With RPBE//rev-vdW-DF2, we obtain for H2O(ads) → OH(ads) + H(ads) on Ru(0001) at a PF3 precoverage of 2.9 nm⁻² (1.02 nm² of surface per periodic cell) an activation energy from the adsorbed reactant of 1.11 eV, a transition-state energy relative to the separately adsorbed products of 1.22 eV and a ΔΔE_TS (covered − clean, each vs. gas phase) of 0.11 eV.

With rev-vdW-DF2, we obtain for the reaction Hf(NH3)CpCl* → Hf(NH2)CpCl* + H* on Hf/N-terminated HfN(100) (remark: this method missed its lab check; the barrier may be too low, as DFT didn't follow the whole path) an activation energy from the adsorbed reactant of 0.75 eV.

With r2SCAN+rVV10//rev-vdW-DF2, we obtain for the reaction SiCl2CH2CHCH2* → CH2CHCH2* + SiCl2* on Ni/Si-terminated NiSi(010) (axes b < a < c) (remark: the same calculation in rev-vdW-DF2 missed its lab check; the saddle has no imaginary mode on a rigid slab) an activation energy from the adsorbed reactant of 1.25 eV.

With RPBE//rev-vdW-DF2, we obtain for the reaction SiF3N(CH3)2* → SiF2N(CH3)2* + F* on Co/Si-terminated CoSi2(110) (remark: the saddle is mainly another motion than the bond's breaking; the reactant is unbound in this method, so this means little) an activation energy from the adsorbed reactant of 0.77 eV.

Calculations on HI* → H* + I* on Br-precovered Mo(110) (6.2 Br/nm²) (1.12 nm² of surface per periodic cell) with optB88-vdW//rev-vdW-DF2 (remark: the same calculation in rev-vdW-DF2 missed its lab check on clean surfaces' barriers; the saddle is mainly another motion than the bond's breaking) yield an activation energy from the adsorbed reactant of 0.10 eV and a transition-state energy relative to the separately adsorbed products of 2.28 eV.

Calculations on the reaction CH3CH2I* → CH2CH2I* + H* on Ir(111) precovered with 1.9 (MeCp) per nm² (1.61 nm² cell) with r2SCAN+rVV10//rev-vdW-DF2 (remark: the same calculation in rev-vdW-DF2 missed its lab check on clean surfaces' barriers; further bonds break past the saddle) yield an activation energy from the adsorbed reactant of 0.38 eV and a transition-state energy relative to the separately adsorbed products of 0.53 eV.

Calculations on the reaction Ti(CH3)2(Cp)* → Ti(CH3)(Cp)* + CH3* on Si/Ti-terminated Ti5Si3(0001) with r2SCAN+rVV10//rev-vdW-DF2 (remark: the same calculation in rev-vdW-DF2 missed its lab check; run without spin, with rev-vdW-DF2's change with spin added; the program warned about an electronic state; the barrier may be far too high, as the path may not begin at the reactant's lowest pose) yield an activation energy from the adsorbed reactant of 0.49 eV.

Calculations on the reaction Al(CH3CH(CH2)CH3)I* → Al(CH3CH(CH2)CH3)* + I* on Al/Cu-terminated θ-CuAl2(101) with optB88-vdW//rev-vdW-DF2 (remark: the same calculation in rev-vdW-DF2 missed its lab check) yield an activation energy from the adsorbed reactant of 0.32 eV.

Calculations on the reaction SiH3Cl* → SiH2Cl* + H* on Si-terminated PtSi(011) (axes b < a < c) precovered with 15.8 Si per nm² (1.58 nm² of surface per periodic cell) with rev-vdW-DF2 (remark: this method missed its lab check on clean surfaces' barriers; the search may have missed a lower arrangement of the layer) yield an activation energy from the adsorbed reactant of 0.58 eV and a transition-state energy referenced to the vapour-phase reactant of 0.20 eV.

Calculations on the reaction Si(CH3)(CHCH2)* → SiCH3* + CH2CH* on Al/Cu-terminated η2-CuAl(001) (axes b < c < a) with optB88-vdW//rev-vdW-DF2 (remark: the same calculation in rev-vdW-DF2 missed its lab check) yield an activation energy from the adsorbed reactant of 1.17 eV.

With optB88-vdW//rev-vdW-DF2, we obtain for the elementary step CCCC* → CCC* + C* on RuAl(110) with mixed Al/Ru termination (remark: the same calculation in rev-vdW-DF2 missed its lab check) an activation energy from the adsorbed reactant of 1.31 eV.

With optB88-vdW//rev-vdW-DF2, we obtain for loss of one H atom from adsorbed AlH(CH2CHCH2) to the surface, forming Al(CH2CHCH2)* and H*, on Al-terminated NiAl(100) (remark: the same calculation in rev-vdW-DF2 missed its lab check) an activation energy from the adsorbed reactant of 0.47 eV.